Computed values

Q: What does mBEEF give for Co$_{4}$HfTaSi$_{4}$ (space group Cmmm, orthorhombic)?
A: The density of states within about 0.2 eV of the Fermi level is 0.376 states/eV per atom.

Task: estimate the DFT-HSE06 result for BaY$_{3}$Pd (space group Pm$\bar{3}$m, cubic) (remark: doubtful).
Answer: density of states within about 0.2 eV of the Fermi level 0.990 states/eV per atom